crystal  case  theory  remark  result
cluster of 2 Ir atoms on Si(100)-(2×1) whose dimers each bear one NH2 group and one H atom, with the NH2 groups confined to one side of the row  lowest form found, including any reaction with the surface  r2SCAN+rVV10  this method missed its lab check; an atom lies within the surface; it reacts with the surface, and a lower structure may well be missing  −E_form per atom of the adsorbed cluster, relative to isolated adatoms (positive = stable) 0.16 eV; formation energy per atom relative to the bulk metal 1.26 eV; Eb = (E_slab + n E_atom − E_cluster/slab)/n 6.32 eV
clean TiN(100) surface with an adsorbed Cu_6 cluster  lowest form found, unreacted with the surface  RPBE  the same calculation in r2SCAN+rVV10 missed its lab check  −E_form per atom of the adsorbed cluster, relative to isolated adatoms (positive = stable) 0.85 eV; binding energy of one atom to the rest of the adsorbed cluster, relative to an isolated adatom (positive if bound) 1.29 eV; formation energy per atom relative to the bulk metal 0.89 eV; Eb = (E_slab + n E_atom − E_cluster/slab)/n 2.15 eV; energy cost of dividing into two surface-bound clusters with 4 and 2 atoms 1.79 eV; energy cost of dividing into two surface-bound clusters with 3 and 3 atoms 2.05 eV